Relaxed structures from a DFT study of Ga on P's site at the P core of the 30° Shockley partial in InP (F-43m)

They can include metastable forms and reference structures, such as a clean host or a free molecule. Learned potentials proposed many of the starting structures, and made any amorphous part.

The defect in the dipole's cell (GaIn288P287, charge -2), relaxed in r2SCAN:
576
Lattice="22.3452 -20.4671 0.9988 21.172 20.4671 -0.9253 0 0 16.707" pbc="T T T"
P 13.006 9.794 -0.407
In 27.55 7.219 -0.254
P 27.515 9.771 -0.254
In 15.434 10.632 -0.276
In 29.911 10.649 -0.337
P 17.898 6.389 -0.23
P 25.143 6.372 -0.195
In 20.313 7.228 -0.192
P 20.288 9.785 -0.206
In 22.702 10.634 -0.2
P 15.468 13.195 -0.248
P 22.706 13.19 -0.159
In 17.894 14.043 -0.17
In 25.116 14.051 -0.196
In 25.216 3.818 -0.135
P 17.967 16.6 -0.074
P 25.158 16.602 -0.111
In 20.394 17.47 -0.052
In 22.939 0.414 0.024
P 13.512 -0.465 0.122
In 15.833 0.42 0.058
In 27.995 -2.979 0.235
In 13.502 -3.005 0.305
P 30.529 -7.225 0.391
P 32.975 -3.74 0.369
In 11.187 -6.552 0.505
In 32.949 -6.321 0.483
P 11.204 -4.068 0.491
P 8.742 -7.288 0.622
In 6.39 -2.967 0.715
In 35.417 -2.929 0.85
P 6.384 -0.412 0.892
In 4.066 0.456 1.024
P 42.954 -0.438 1.107
In 40.565 0.423 1.171
P 35.616 -0.397 1.282
P 4.399 3.005 1.257
In 6.851 3.856 1.315
P 6.914 6.416 1.435
In 35.927 3.881 1.521
P 35.972 6.43 1.56
In 9.363 7.202 1.604
P 11.879 2.909 1.694
P 33.521 3.124 1.691
In 31.147 7.286 1.705
P 31.132 9.826 1.734
In 11.794 10.674 1.661
P 9.959 -0.637 1.786
In 14.28 3.81 1.823
P 14.241 6.378 1.756
P 28.763 6.383 1.829
In 16.661 7.223 1.846
P 16.654 9.784 1.822
In 26.316 10.634 1.84
P 19.185 2.976 1.95
In 28.826 3.825 1.889
P 21.527 6.379 1.903
In 23.937 7.226 1.894
P 23.907 9.781 1.885
In 19.073 10.632 1.88
P 19.094 13.19 1.922
P 26.312 13.185 1.878
In 21.51 14.047 1.938
P 31.262 -0.455 1.978
P 26.427 2.969 1.957
In 21.593 3.823 1.967
P 21.572 16.603 2.032
In 23.991 17.47 1.997
P 24.178 -0.441 2.11
In 12.222 0.38 2.149
In 19.356 0.426 2.142
In 26.575 0.416 2.071
P 16.971 -0.427 2.199
P 19.527 -17.483 2.301
In 21.937 -16.62 2.254
P 22.007 -14.06 2.338
In 24.426 -13.211 2.344
In 21.991 -6.391 2.341
P 21.927 -3.836 2.263
In 17.088 -2.979 2.304
In 24.338 -2.991 2.271
In 33.506 0.659 2.333
In 17.201 -13.193 2.4
P 17.202 -10.64 2.428
P 24.445 -10.649 2.374
In 19.609 -9.792 2.378
In 26.866 -9.805 2.417
P 19.582 -7.237 2.359
P 26.855 -7.244 2.385
P 14.702 -3.849 2.406
P 29.231 -3.837 2.357
In 31.652 -2.952 2.393
In 14.746 -6.398 2.453
In 29.278 -6.395 2.46
In 9.982 -3.076 2.494
P 31.728 -10.682 2.559
In 12.381 -9.832 2.575
P 12.365 -7.295 2.623
P 34.163 -7.216 2.599
In 7.542 -6.419 2.712
In 36.599 -6.399 2.828
P 7.568 -3.879 2.773
In 7.862 0.404 2.84
P 36.659 -3.84 2.921
In 39.108 -3.01 3.02
P 2.947 -0.438 3.124
P 39.367 -0.461 3.241
In 0.572 0.435 3.175
In 36.978 0.369 3.352
P 8.116 2.935 3.385
P 37.098 2.952 3.573
In 10.578 3.711 3.715
P 10.581 6.307 3.72
In 34.778 7.258 3.668
In 32.38 3.984 3.808
P 32.346 6.51 3.797
In 12.996 7.205 3.825
P 13.004 9.784 3.769
In 29.93 10.664 3.833
P 17.886 6.373 3.947
In 27.558 7.24 3.918
P 27.527 9.794 3.92
In 15.429 10.633 3.9
P 15.455 13.198 3.929
P 15.522 2.965 3.957
P 30.036 2.966 3.964
In 17.943 3.812 4.02
In 25.217 3.825 4.037
P 25.154 6.381 3.979
In 20.304 7.221 3.985
P 20.288 9.78 3.97
In 22.703 10.636 3.976
P 22.719 13.194 4.016
In 17.882 14.04 4.012
In 25.133 14.057 3.979
In 30.122 0.387 4.106
P 22.817 2.972 4.062
P 17.945 16.597 4.115
P 25.195 16.616 4.064
In 20.369 17.463 4.128
P 27.733 -0.451 4.197
P 20.596 -0.437 4.215
In 15.673 0.417 4.244
In 22.982 0.421 4.192
P 23.124 -17.472 4.344
In 25.55 -16.612 4.345
In 20.718 -2.989 4.348
In 18.317 -16.63 4.399
P 25.627 -14.051 4.441
In 20.798 -13.21 4.432
P 23.207 -7.242 4.436
P 18.321 -3.843 4.381
P 25.563 -3.845 4.378
In 27.982 -2.993 4.419
P 13.253 -0.439 4.378
P 18.39 -14.068 4.475
In 28.052 -13.196 4.51
P 20.813 -10.649 4.464
P 28.087 -10.633 4.523
In 16.003 -9.8 4.529
In 23.227 -9.8 4.459
P 15.978 -7.252 4.521
In 18.377 -6.394 4.453
In 25.626 -6.4 4.463
P 32.988 -3.729 4.543
In 13.478 -2.988 4.48
P 13.609 -10.671 4.629
In 30.52 -9.796 4.627
P 30.532 -7.22 4.567
In 11.127 -6.369 4.679
In 32.952 -6.313 4.658
P 11.07 -3.795 4.701
P 8.736 -7.256 4.796
In 6.446 -2.994 4.897
In 35.456 -2.973 5.021
P 6.712 -0.431 5.017
In 4.284 0.426 5.149
In 33.591 0.65 5.13
P 42.867 -0.444 5.303
In 40.483 0.427 5.379
P 4.439 2.986 5.419
P 35.836 -0.475 5.484
In 6.886 3.816 5.465
P 6.928 6.384 5.59
In 35.954 3.885 5.679
P 35.983 6.43 5.742
In 9.364 7.2 5.778
In 11.793 10.67 5.836
P 11.832 2.879 5.909
P 33.564 3.099 5.864
P 14.226 6.354 5.939
In 31.142 7.299 5.903
P 31.131 9.839 5.915
In 14.263 3.781 6.02
In 28.816 3.833 6.03
P 28.759 6.391 6.001
In 16.651 7.21 6.022
P 16.648 9.774 5.995
In 26.315 10.627 6.018
P 19.191 2.975 6.122
P 26.42 2.972 6.13
In 21.6 3.821 6.141
P 21.528 6.377 6.077
In 23.939 7.224 6.067
P 23.906 9.779 6.061
In 19.07 10.624 6.055
P 19.096 13.184 6.093
P 26.304 13.178 6.062
In 21.513 14.045 6.109
P 31.468 -0.383 6.182
P 21.576 16.603 6.197
In 23.991 17.479 6.161
P 16.985 -0.439 6.291
P 24.158 -0.444 6.303
In 19.37 0.424 6.273
In 26.544 0.418 6.273
In 21.92 -16.616 6.436
P 19.508 -17.481 6.481
P 21.998 -14.056 6.518
In 24.414 -13.199 6.524
P 19.585 -7.239 6.545
In 21.993 -6.393 6.523
P 14.719 -3.864 6.54
P 21.929 -3.839 6.451
P 29.258 -3.813 6.53
In 17.105 -2.992 6.459
In 24.338 -2.993 6.453
In 17.209 -13.192 6.576
P 17.207 -10.64 6.613
P 24.444 -10.639 6.552
In 19.613 -9.793 6.559
In 26.866 -9.791 6.602
P 26.863 -7.23 6.564
In 14.762 -6.414 6.609
In 29.288 -6.376 6.635
In 31.68 -2.907 6.569
In 12.11 0.39 6.555
P 31.726 -10.686 6.733
In 12.382 -9.834 6.707
P 12.37 -7.292 6.705
P 34.159 -7.22 6.775
In 7.537 -6.444 6.907
In 9.938 -3.108 6.914
In 36.594 -6.406 7.017
P 7.531 -3.9 6.998
P 36.644 -3.848 7.128
In 39.084 -2.998 7.208
P 2.993 -0.425 7.202
In 7.681 0.438 7.237
In 0.603 0.435 7.286
P 39.297 -0.445 7.464
In 36.91 0.45 7.608
P 8.088 2.964 7.585
P 9.935 -0.635 7.754
P 37.097 3.003 7.766
In 34.767 7.267 7.84
In 10.564 3.732 7.935
P 10.572 6.32 7.9
P 13.004 9.787 7.945
In 32.365 3.901 7.954
P 32.355 6.452 7.962
In 12.993 7.209 8.006
In 29.914 10.648 8.016
P 15.553 2.972 8.135
P 29.999 2.999 8.129
P 17.894 6.386 8.123
In 27.552 7.223 8.099
P 20.286 9.782 8.147
P 27.518 9.777 8.1
In 15.432 10.626 8.077
P 15.466 13.189 8.104
In 30.179 0.453 8.212
P 22.816 2.969 8.241
In 17.963 3.831 8.193
In 25.22 3.821 8.217
P 25.146 6.376 8.158
In 20.311 7.226 8.16
In 22.701 10.631 8.153
P 22.704 13.187 8.194
In 17.89 14.039 8.183
In 25.114 14.041 8.161
P 25.135 16.594 8.245
P 27.786 -0.434 8.345
P 17.962 16.597 8.278
In 20.387 17.468 8.3
P 20.551 -0.433 8.394
In 15.858 0.435 8.391
In 22.948 0.416 8.377
P 23.135 -17.473 8.508
In 25.564 -16.617 8.507
In 20.704 -2.985 8.526
P 13.522 -0.484 8.493
In 18.326 -16.619 8.586
P 25.629 -14.056 8.604
In 20.799 -13.204 8.614
P 20.818 -10.645 8.644
In 23.23 -9.795 8.639
P 23.215 -7.238 8.616
In 18.366 -6.391 8.631
In 25.631 -6.389 8.64
P 18.303 -3.836 8.563
P 25.576 -3.833 8.555
In 27.996 -2.978 8.589
P 18.392 -14.059 8.657
In 28.061 -13.223 8.673
P 28.088 -10.653 8.693
In 15.989 -9.798 8.707
P 15.963 -7.244 8.703
P 30.526 -7.224 8.743
P 32.974 -3.741 8.722
In 13.554 -3.04 8.651
P 13.585 -10.65 8.797
In 30.515 -9.799 8.799
In 11.186 -6.572 8.841
In 32.948 -6.321 8.835
P 11.233 -4.059 8.846
P 8.741 -7.281 8.979
In 6.36 -3.004 9.102
In 35.415 -2.93 9.204
P 6.395 -0.441 9.235
In 4.061 0.464 9.359
P 42.94 -0.44 9.452
In 40.554 0.425 9.521
P 35.614 -0.398 9.637
P 4.409 3.004 9.607
In 6.872 3.824 9.676
P 6.92 6.39 9.776
In 35.926 3.882 9.876
P 35.971 6.43 9.916
P 9.977 -0.648 10.002
P 33.52 3.124 10.045
In 9.358 7.213 9.962
In 11.794 10.674 10.014
P 11.889 2.916 10.063
P 14.242 6.38 10.113
In 31.148 7.285 10.057
P 31.134 9.826 10.086
In 14.298 3.816 10.195
In 28.826 3.825 10.242
P 28.763 6.383 10.181
In 16.665 7.224 10.204
In 23.939 7.227 10.247
P 16.654 9.785 10.176
P 23.908 9.782 10.238
In 19.074 10.631 10.234
In 26.317 10.633 10.197
P 26.311 13.186 10.236
P 31.262 -0.455 10.333
P 19.19 2.978 10.301
P 26.427 2.97 10.31
In 21.598 3.823 10.319
P 21.528 6.379 10.255
P 19.092 13.189 10.274
In 21.508 14.045 10.292
In 26.576 0.416 10.426
P 21.564 16.601 10.384
In 23.979 17.469 10.361
P 16.967 -0.427 10.533
P 24.178 -0.439 10.466
In 12.255 0.398 10.508
In 19.356 0.426 10.483
In 21.933 -16.618 10.608
P 21.929 -3.836 10.622
In 24.34 -2.99 10.627
P 19.524 -17.483 10.655
P 22.003 -14.059 10.692
In 24.42 -13.208 10.698
P 24.443 -10.647 10.728
In 19.609 -9.792 10.734
P 19.584 -7.237 10.718
P 26.854 -7.241 10.739
In 21.993 -6.39 10.697
P 29.232 -3.837 10.711
In 17.101 -2.98 10.653
In 31.652 -2.952 10.747
In 33.506 0.659 10.689
In 17.2 -13.193 10.756
P 17.203 -10.64 10.786
In 26.863 -9.8 10.77
In 14.755 -6.404 10.802
In 29.277 -6.394 10.813
P 14.716 -3.851 10.766
In 9.983 -3.123 10.846
P 31.724 -10.676 10.908
In 12.385 -9.839 10.914
P 12.373 -7.301 10.951
P 34.163 -7.215 10.951
In 7.544 -6.426 11.083
P 7.564 -3.879 11.142
In 36.598 -6.399 11.18
In 7.808 0.417 11.191
P 36.658 -3.84 11.274
In 39.107 -3.01 11.373
P 2.937 -0.438 11.447
In 0.563 0.437 11.51
P 39.365 -0.461 11.595
In 36.976 0.37 11.707
P 8.148 2.932 11.744
P 37.097 2.954 11.928
In 34.776 7.265 12.022
In 10.617 3.746 12.106
P 10.581 6.333 12.066
P 13.007 9.796 12.121
In 32.379 3.985 12.161
P 32.345 6.512 12.151
In 13.001 7.219 12.185
In 29.927 10.658 12.187
P 15.539 2.977 12.317
P 30.035 2.966 12.318
P 17.893 6.38 12.303
P 25.152 6.378 12.333
In 20.309 7.225 12.338
In 27.557 7.236 12.271
P 20.29 9.783 12.323
P 27.525 9.787 12.275
In 15.432 10.64 12.254
In 22.704 10.636 12.33
P 15.457 13.204 12.282
In 25.13 14.057 12.341
P 22.815 2.971 12.416
In 17.954 3.819 12.374
In 25.216 3.822 12.391
P 22.717 13.194 12.369
In 17.884 14.043 12.365
P 25.192 16.614 12.417
In 22.973 0.42 12.544
In 30.122 0.387 12.461
P 17.946 16.601 12.468
In 20.37 17.466 12.484
P 27.732 -0.451 12.552
P 20.584 -0.435 12.565
In 15.673 0.424 12.583
P 23.124 -17.472 12.692
In 25.55 -16.611 12.7
P 18.314 -3.837 12.741
P 25.563 -3.844 12.734
In 20.712 -2.987 12.704
P 13.266 -0.419 12.712
In 18.315 -16.629 12.753
P 18.389 -14.066 12.831
P 25.627 -14.05 12.788
In 20.797 -13.208 12.788
P 20.812 -10.648 12.821
In 23.226 -9.799 12.814
P 23.207 -7.241 12.793
In 18.371 -6.389 12.807
In 25.625 -6.399 12.818
In 13.461 -2.975 12.828
In 27.982 -2.993 12.774
In 28.054 -13.199 12.852
P 28.089 -10.635 12.867
In 15.999 -9.794 12.884
P 15.973 -7.246 12.88
P 30.533 -7.219 12.92
P 32.99 -3.728 12.896
P 13.604 -10.664 12.98
In 30.52 -9.795 12.981
In 11.131 -6.387 13.012
In 32.953 -6.312 13.011
P 11.079 -3.836 13.024
P 8.737 -7.267 13.156
In 6.446 -2.988 13.29
P 6.66 -0.426 13.344
In 35.457 -2.972 13.375
In 4.259 0.432 13.481
In 33.592 0.652 13.487
P 42.875 -0.441 13.651
In 40.49 0.427 13.73
P 35.837 -0.474 13.84
P 4.436 2.99 13.767
In 6.882 3.827 13.824
P 6.929 6.398 13.929
In 35.952 3.891 14.034
P 35.98 6.437 14.097
In 9.368 7.205 14.139
P 11.888 2.943 14.231
P 33.564 3.102 14.218
In 11.795 10.675 14.191
P 14.251 6.397 14.293
In 31.14 7.299 14.257
P 16.66 9.796 14.349
P 31.129 9.837 14.269
In 14.28 3.829 14.372
In 28.814 3.832 14.384
P 21.525 6.373 14.432
P 28.758 6.389 14.355
In 16.669 7.236 14.378
In 23.935 7.217 14.421
P 23.897 9.769 14.414
In 19.08 10.637 14.409
In 26.305 10.613 14.373
P 19.101 13.194 14.447
P 26.289 13.156 14.417
P 31.469 -0.383 14.536
P 19.19 2.975 14.479
P 26.418 2.97 14.484
In 21.596 3.818 14.497
In 21.517 14.052 14.464
In 23.999 17.483 14.52
P 16.968 -0.431 14.646
In 19.354 0.422 14.627
In 26.537 0.417 14.626
P 21.581 16.608 14.551
P 24.15 -0.444 14.656
P 19.51 -17.481 14.832
In 21.922 -16.617 14.788
P 21.923 -3.837 14.806
In 17.078 -2.982 14.813
In 24.333 -2.994 14.807
In 11.984 0.387 14.843
P 22.001 -14.057 14.87
In 17.207 -13.188 14.932
In 24.419 -13.201 14.877
P 24.446 -10.64 14.904
In 19.609 -9.789 14.914
P 19.579 -7.235 14.901
P 26.865 -7.232 14.916
In 21.988 -6.392 14.877
P 14.693 -3.847 14.9
P 29.259 -3.814 14.884
In 31.681 -2.907 14.923
P 17.203 -10.635 14.969
In 26.869 -9.794 14.951
In 14.745 -6.394 14.963
In 29.29 -6.377 14.989
P 31.729 -10.681 15.086
In 12.378 -9.824 15.062
P 12.359 -7.287 15.062
P 34.161 -7.215 15.129
In 9.954 -3.01 15.224
In 7.517 -6.45 15.263
P 7.553 -3.935 15.347
In 36.596 -6.402 15.371
P 36.647 -3.845 15.482
In 39.088 -2.996 15.563
P 2.998 -0.42 15.557
In 0.611 0.434 15.64
In 7.708 0.452 15.567
P 39.306 -0.443 15.819
P 8.046 3.017 15.946
Ga 9.928 -0.588 16.047
In 36.917 0.45 15.961
P 37.099 3.004 16.117
In 10.544 3.707 16.245
In 34.764 7.277 16.197
In 32.364 3.903 16.309
P 10.576 6.313 16.252
P 32.354 6.454 16.317
In 12.989 7.215 16.356
P 15.553 2.97 16.484
P 29.998 3 16.483
In 17.954 3.831 16.549
In 30.177 0.453 16.565
P 22.812 2.967 16.597
P 20.54 -0.431 16.749
P 27.784 -0.434 16.697
P 23.135 -17.474 16.859
In 18.329 -16.619 16.939
In 25.565 -16.618 16.861
P 18.288 -3.83 16.915
P 25.576 -3.836 16.907
In 20.692 -2.984 16.88
P 18.394 -14.059 17.009
P 25.634 -14.055 16.957
In 20.802 -13.205 16.967
In 28.066 -13.221 17.022
P 28.091 -10.65 17.045
P 20.819 -10.646 16.996
In 23.232 -9.797 16.992
P 23.215 -7.239 16.967
In 18.354 -6.384 16.985
In 25.632 -6.393 16.992
In 15.982 -9.789 17.061
P 15.95 -7.236 17.056
P 13.578 -10.639 17.157
In 30.519 -9.801 17.156
